At the r²SCAN level, BaCa2Ge3O9 (P-1) shows a gap slope with pressure of 37.7 meV/GPa, a theoretical gap slope with log volume of -2.98 eV, a theoretical least direct gap slope with log volume of -2.75 eV and a hydrostatic bulk modulus of 79.0 GPa.
According to r²SCAN, GdRbP4O12 (P21/c) has a gap slope with pressure of 109 meV/GPa, a theoretical gap slope with log volume of -6.39 eV, a theoretical least direct gap slope with log volume of -6.46 eV, a log moment slope with log volume of 0.00 and a hydrostatic bulk modulus of 58.7 GPa.
At the r²SCAN level, Ga2ZnS4 (I-42m) shows a gap slope with pressure of 65.5 meV/GPa, a theoretical gap slope with log volume of -3.46 eV, a theoretical least direct gap slope with log volume of -3.46 eV and a hydrostatic bulk modulus of 52.8 GPa.
At the r2SCAN+rVV10 level, (CH6N3)(BF4) (R3m) shows a gap slope with pressure of -49.7 meV/GPa, a theoretical gap slope with log volume of 0.83 eV, a theoretical least direct gap slope with log volume of 0.54 eV and a hydrostatic bulk modulus of 16.7 GPa.
According to r²SCAN, NaPF6 (Fm-3m) has a gap slope with pressure of 125 meV/GPa, a theoretical gap slope with log volume of -3.37 eV, a theoretical least direct gap slope with log volume of -3.37 eV and a hydrostatic bulk modulus of 27.0 GPa.
According to r2SCAN+rVV10, BaYAuTe2S (Cmcm) has a gap slope with pressure of -52.0 meV/GPa, a theoretical gap slope with log volume of 2.61 eV, a theoretical least direct gap slope with log volume of 1.42 eV and a hydrostatic bulk modulus of 50.1 GPa.
According to r2SCAN+rVV10, C8H12O2 (P-1) has a gap slope with pressure of -34.0 meV/GPa, a theoretical gap slope with log volume of 0.39 eV, a theoretical least direct gap slope with log volume of 0.48 eV and a hydrostatic bulk modulus of 11.5 GPa.
At the r²SCAN level, Sc3Cu3Sb4 (I-43d) shows a gap slope with pressure of 7.4 meV/GPa, a theoretical gap slope with log volume of -0.64 eV, a theoretical least direct gap slope with log volume of -1.38 eV and a hydrostatic bulk modulus of 86.9 GPa.
According to r²SCAN, ZrNF (P21/c) has a gap slope with pressure of 7.2 meV/GPa, a theoretical gap slope with log volume of -1.14 eV, a theoretical least direct gap slope with log volume of -1.66 eV and a hydrostatic bulk modulus of 157 GPa.
According to r2SCAN+rVV10, HgSrGeSe4 (Ama2) has a gap slope with pressure of -62.5 meV/GPa, a theoretical gap slope with log volume of 2.21 eV, a theoretical least direct gap slope with log volume of 2.21 eV and a hydrostatic bulk modulus of 35.4 GPa.
At the r²SCAN level, MgGe2O5 (C2/c) shows a gap slope with pressure of 62.4 meV/GPa, a theoretical gap slope with log volume of -7.68 eV, a theoretical least direct gap slope with log volume of -7.68 eV and a hydrostatic bulk modulus of 123 GPa.
According to r²SCAN, BeP2O6 (P21/c) has a gap slope with pressure of 58.1 meV/GPa, a theoretical gap slope with log volume of -2.32 eV, a theoretical least direct gap slope with log volume of -1.38 eV and a hydrostatic bulk modulus of 39.9 GPa.